DFT results

SrAg2GeSe4 (I222) was studied in HSE06, where its calculated minimum direct band gap equals 0.85 eV. PtUAs (P63/mmc) was studied in r2SCAN, where its crystallographic density Dx equals 13.39 g/cm³, its decomposition energy (negative if stable) equals -12 meV/atom, its cohesive energy equals 5.68 eV/atom and its electronic density of states at the Fermi level N(EF) equals 0.86 per eV per atom. BaTe2O6 (Cmcm) was studied in PBE, where its crystallographic density Dx equals 5.86 g/cm³ and its cohesive energy equals 4.33 eV/atom. GaLiSi2O6 (C2) was studied in r2SCAN, where its crystallographic density Dx equals 2.90 g/cm³, its decomposition energy (negative if stable) equals 23 meV/atom and its cohesive energy equals 5.78 eV/atom. Within PBE, BeB (R-3m) is found to have a crystallographic density Dx of 2.34 g/cm³, a decomposition energy (negative if stable) of 182 meV/atom, a cohesive energy of 4.82 eV/atom and an electronic density of states at the Fermi level N(EF) of 0.15 per eV per atom. Within r2SCAN+D4, P3N3Br4Cl4 (Cm) is found to have a V/N of 26 Å^3/atom. Within HSE06, CaCl2-type CaBr2 (Pnnm) is found to have a calculated energy gap of 5.9 eV. Within the learned potential PET-MAD, at its own relaxed structure and not DFT's, NbMgKOF5 (P4mm) is found to have a MLIP-relaxed volume of 14.97 Å^3/atom, a formation energy from a machine learning potential at its own optimized geometries of -3.211 eV/atom and a MLIP energy above competing phases (MLIP-relaxed structures) of 197 meV/atom. Th2YSiN5 (P-4c2) was studied in the Wannier-Mott model (on r2SCAN's masses and permittivity) (remark: by the Wannier-Mott model), where its calculated exciton binding energy Eb accounted for in the optical band gap equals 0.11 eV. Within r2SCAN+rVV10, Mn2BaGe2 (I4/mmm) is found to have a net magnetic moment μ of 0.0 Bohr magnetons per atom. vanadium monoxide (P63/mmc) was studied in r2SCAN+U, where its energy of the lowest non-ferromagnetic order relative to the ferromagnetic state equals -508 meV per magnetic atom. Measurements on LiCN (orthorhombic, Pnma) find a density of 1.0755 g/cm³. Within r2SCAN, lithium cyanide (P63mc) is found to have a crystallographic density Dx of 1.28 g/cm³, a decomposition energy (negative if stable) of 322 meV/atom and a cohesive energy of 4.98 eV/atom.